At the r2SCAN+rVV10 level, Nd4N2Te3 (Pnma) shows an average Nd Bader charge of 1.82 e, an average N Bader charge of -1.73 e and an average Te Bader charge of -1.28 e.
At the r2SCAN level, NbTaSi₂Sb₂ (No. 99) shows a Sb 5s orbital occupancy per atom of 1.5, an antimony 5s band centre (filled states only, Fermi level at zero) of -10.16 eV, a Sb 5p orbital occupancy per atom of 3.3 and an antimony 5p band centre (filled states only, Fermi level at zero) of -3.94 eV.